Simulation summary

Crystal & Space group & Case & Method & Remark & Result & measured \\
\hline
Nb2WMoS8 & P-6m2 & +1% uniaxial strain along [11-20], other dimensions held & rev-vdW-DF2 & doubtful & DOS within ~0.4 eV of E$_F$ 0.363 states/eV per atom & - \\
HfNbGe$_2$O$_8$ & I$\bar{4}$m2, #119 & - & r²SCAN & doubtful & DOS within ~0.4 eV of E$_F$ 0.272 states/eV per atom & - \\
VPtS$_2$Se$_2$ & P3m1, #156 & - & PBE & - & net spin moment 0.19 Bohr magnetons per atom & - \\
KNaGa$_2$Te$_4$ & I422, #97 & uniaxially strained by +1% along [110] & PBEsol & - & E$_{strain}$ 0.317 meV/atom; axial stress under uniaxial loading (tensile positive) 0.345 GPa & - \\
WMoS$_4$ & - & two-dimensional structure, in-plane ε$_{xx}$ = ε$_{yy}$ = +2% & r²SCAN & - & electron affinity 4.59 eV & - \\
Os & P63/mmc & +2.25% biaxial strain in the (0001) plane & LDA & without LO-TO splitting & highest phonon wavenumber at q = 0 (without LO–TO splitting) 228 cm⁻¹ & - \\
CuPt-ordered Ga$_2$SbAs & R3m, #160 & - & PBEsol & - & DOS within ~0.2 eV of E$_F$ 0.052 states/eV per atom & - \\
FeCoPt & P3m1, #156 & fixed FeCoNi cell & PBEsol & - & mean nearest-neighbour distance 2.362 angstrom; mean distance d$_{avg}$ of the 12 nearest atoms from the Pt site 2.511 angstrom & - \\
orthorhombic barium strontium hafnium oxide (BaSrHf2O6) & Pmm2 & +3% biaxial strain in the (100) plane, other dimensions held & r²SCAN & - & E$_{strain}$ 30.68 meV/atom; ⟨σ$_∥$⟩ (tension positive) 10.20 GPa & - \\
Ba$_2$ZrNbO$_6$ & P4/mmm, #123 & - & SevenNet-l3i5 (machine-learned potential) & - & formation energy -2.98 eV atom⁻¹ & - \\
HfVO$_4$ & P$\bar{4}$2$_1$m, #113 & - & PBEsol & - & length of lattice vector a 4.683 angstrom; unit-cell parameter c 6.091 angstrom; density ρ 7.294 g/cm^3; mean nearest-neighbour distance 1.942 angstrom; distance from hafnium to the closest atom in its first coordination shell 2.051 angstrom; maximum distance from Hf to its first-shell neighbors 2.110 angstrom & - \\
SnSiO$_4$ & F$\bar{4}$3m, #216 & - & revPBE & - & electron effective mass 0.50 mₑ & - \\
Ca$_2$RuNbO$_6$ & P4/mmm, #123 & at a pressure of 1.5 GPa & PBE & - & net spin moment 0.04 Bohr magnetons per atom & - \\
B-Nb$_2$O$_5$ & C2/c, #15 & uniaxially strained by +2% along [010] & PBE & - & electron effective mass 1.23 mₑ & unstrained Nb2O5 (phase not stated): electron mass = 3 m_e (density-of-states) \\
Li2ZnSnS4 & I-4 & - & SevenNet-0 (machine-learned potential) & - & frequency of the lowest Γ-point optical mode (negative values denote imaginary frequencies) 94.01 cm⁻¹ & - \\
rhombohedral Li2TiMoO6 & R3 & - & SCAN & doubtful & electron effective mass 1.75 mₑ & - \\
SnGeSi$_8$ & R3m, #160 & - & PET-OMAD-S (machine-learned potential) & - & mean atomic volume 21.5 Å^3/atom & - \\
HfZrI8 & P2 & - & PET-MAD-S 1.6+D3(BJ) (machine-learned potential) & - & polycrystalline shear modulus in the Voigt-Reuss-Hill approximation 8.07 GPa; Young's modulus (Voigt–Reuss–Hill average) 19.74 GPa; isotropic Poisson ratio (VRH) 0.224 & - \\
FeCoNi & P3m1, #156 & uniaxially strained by -3% along [0001] & PBEsol & - & length of lattice vector a 2.478 angstrom; unit-cell parameter c 5.914 angstrom; density ρ 9.160 g/cm^3; mean nearest-neighbour distance 2.432 angstrom; distance from nickel to the closest atom in its first coordination shell 2.429 angstrom; maximum distance from Ni to its first-shell neighbors 2.478 angstrom & - \\
ZnCdGeSiO$_6$ & R3, #146 & - & PBEsol & - & electron effective mass 0.25 mₑ & - \\
Sr$_2$AlTaO$_6$ & P4/mmm, #123 & (001)-plane biaxial strain: +1.5%, cell clamped out of plane & r²SCAN & - & E$_{strain}$ 7.417 meV/atom; ⟨σ$_∥$⟩ (tension positive) 6.691 GPa & - \\
Rb$_2$Te & Fm$\bar{3}$m, #225 & - & PET-OMat-S (machine-learned potential) & - & bulk modulus B$_0$ 12 GPa & - \\
In2CO & P4/mmm & -2% biaxial strain in the (001) plane & PBE+D4 & doubtful & DOS within ~0.2 eV of E$_F$ 0.158 states/eV per atom & - \\
In2GaAlS6 & P-6m2 & - & MACE-MPA-0+D3(BJ) (machine-learned potential) & - & formation energy -0.76 eV atom⁻¹ & - \\